Computed values

hexagonal PtRu$_4$ (space group P6$_3$/mmc, No. 194), Au at the Pt position, x_Au = 25%
functional: r²SCAN+SOC
density of states within about 0.4 eV of the Fermi energy: 0.904 states/eV per atom

trigonal TaHf$_2$Se$_3$Te$_3$ (space group P3m1, No. 156), neutral Se-site vacancy (site 2 of 3), supercell of 36 atoms
functional: rVV10
density of states within about 0.4 eV of the Fermi energy: 0.504 states/eV per atom

trigonal PtTiTe$_4$ (space group P$\bar{3}$m1, No. 164)
functional: HISS
density of states within about 0.4 eV of the Fermi energy: 0.238 states/eV per atom

Mg2RhIn3 (space group Pmma), neutral N interstitial, 24-atom cell
functional: r²SCAN+D3(BJ)-ATM
density of states within about 0.4 eV of the Fermi energy: 0.299 states/eV per atom

tetragonal Pd$_9$TaMg$_2$ (space group P4/mmm, No. 123), neutral N in an interstitial position, supercell of 24 atoms
functional: DFT-PBEsol
density of states within about 0.4 eV of the Fermi energy: 0.559 states/eV per atom

tetragonal Sn$_2$Pd$_9$Hf (space group P4/mmm, No. 123)
functional: DFT (LDA)
density of states within about 0.4 eV of the Fermi energy: 0.268 states/eV per atom

YPd6Ga4 (space group P-6m2), Cd substituting for Ga (9-fold site), 1 in 12
functional: HISS
density of states within about 0.4 eV of the Fermi energy: 0.314 states/eV per atom

HfPt4Se10 (space group P-3m1), neutral Pt vacancy (site 1 of 2), 45-atom cell
functional: rVV10
density of states within about 0.4 eV of the Fermi energy: 0.302 states/eV per atom

Zr3Ir2NiZnAl2 (space group Cm), Hf substituting for Zr (site 1 of 2), 1 in 9
functional: DFT-PBEsol
density of states within about 0.4 eV of the Fermi energy: 0.569 states/eV per atom

Ca2Pd4AlGe3 (space group P-4m2), neutral Pd interstitial, 30-atom cell
functional: rev-vdW-DF2
density of states within about 0.4 eV of the Fermi energy: 0.476 states/eV per atom

Mo3ReS5Se3 (space group Cm), neutral S vacancy (site 5 of 5), 24-atom cell
functional: vdW-DF2
density of states within about 0.4 eV of the Fermi energy: 0.390 states/eV per atom

monoclinic Ti$_3$Cu$_8$ (space group C2/m, No. 12)
functional: DFT-r2SCAN
density of states within about 0.4 eV of the Fermi energy: 0.599 states/eV per atom
spin polarization near the Fermi level: 5.94 %
largest single-site spin moment (m$_{max}$): 0.454 μ_B

monoclinic Bi$_4$Rh (space group C2/m, No. 12), neutral Rh-site vacancy, supercell of 30 atoms
functional: r²SCAN+rVV10
density of states within about 0.4 eV of the Fermi energy: 0.517 states/eV per atom

cubic Ir$_7$Fe (space group Fm$\bar{3}$m, No. 225), neutral Ir-site vacancy (site 1 of 3), supercell of 32 atoms
functional: DFT-PBEsol
density of states within about 0.4 eV of the Fermi energy: 0.998 states/eV per atom
spin polarization near the Fermi level: 1.23 %
largest single-site spin moment (m$_{max}$): 2.603 μ_B

Ga6Sn (space group P4/nbm)
functional: DFT-r2SCAN
remark: doubtful
density of states within about 0.4 eV of the Fermi energy: 0.364 states/eV per atom

monoclinic Zn$_4$AuPd$_3$Sr$_4$ (space group Pm, No. 6)
functional: r²SCAN+D3(BJ)
density of states within about 0.4 eV of the Fermi energy: 0.438 states/eV per atom
energy relative to the composition-weighted average of SrPdZn and SrAuZn in their Pnma forms: 3.007 meV/atom

hexagonal VCaB$_4$ (space group P6/mmm, No. 191), Nb at the vanadium position, substitution level 1/4
functional: DFT-r2SCAN
density of states within about 0.4 eV of the Fermi energy: 0.312 states/eV per atom

tetragonal BiSn$_4$La$_3$ (space group I4/mcm, No. 140), Mg at the Sn position, substitution level 1/16
functional: optPBE-vdW
density of states within about 0.4 eV of the Fermi energy: 0.596 states/eV per atom

Ta3Nb4Fe (space group P4/mmm), neutral Nb vacancy (8-fold site), 32-atom cell
functional: r²SCAN+rVV10
density of states within about 0.4 eV of the Fermi energy: 1.070 states/eV per atom
spin polarization near the Fermi level: 1.36 %
largest single-site spin moment (m$_{max}$): 2.111 μ_B

Ti4BN2 (space group Cmcm)
functional: TM
density of states within about 0.4 eV of the Fermi energy: 0.472 states/eV per atom

tetragonal CrTi$_2$CN$_2$ (space group I4mm, No. 107), vanadium at the Cr position, x_V = 20%
functional: optB86b-vdW
remark: not the ground state; doubtful
density of states within about 0.4 eV of the Fermi energy: 0.370 states/eV per atom
spin polarization near the Fermi level: -3.22 %
total spin magnetic moment of the cell: 7.103 μ_B
largest single-site spin moment (m$_{max}$): 2.165 μ_B

trigonal Nb$_2$Ta$_4$C$_3$ (space group P3m1, No. 156)
functional: HISS
density of states within about 0.4 eV of the Fermi energy: 0.215 states/eV per atom

hexagonal Hf$_3$C$_2$Si (space group P6$_3$/mmc, No. 194), Ge at the Si position, x_Ge = 25%
functional: vdW-DF3-opt2
density of states within about 0.4 eV of the Fermi energy: 0.261 states/eV per atom

monoclinic Al$_4$Mo (space group Cm, No. 8), Pt at the Al position (site 4 of 7), substitution level 1/24
functional: DFT-r2SCAN
density of states within about 0.4 eV of the Fermi energy: 0.383 states/eV per atom